DFT results

mBEEF gives SnSi2 (space group Imma) an atomic volume of 24.1 Å^3/atom. DFT-PBEsol gives Ca2SeH2 (space group I4/mmm, tetragonal) an atomic volume of 16.2 Å^3/atom.